First-principles data

Within DFT (PBEsol), the band of the Si-O stretch of O bonded to Hf and Si (mixed with the motion of the slab's own bonds; the lower in wavenumber of 2 such; one mode per cell) at the reacting site before the step O-H* + (O)2Hf(C5H5)(NMe2)* → (O)3Hf(C5H5)* + HNMe2 (earlier: HfCp(NMe2)3 binds at O-H and loses NMe2 as HNMe2, then the grafted group loses NMe2 as HNMe2 to another O-H) on amorphous SiO₂ with a surface OH density of 4.1 nm⁻² (1.5 nm² cell) (remark: one small patch, and a learned potential made the glass) is found to have an average bond length for the stretching mode of 1.623 angstrom.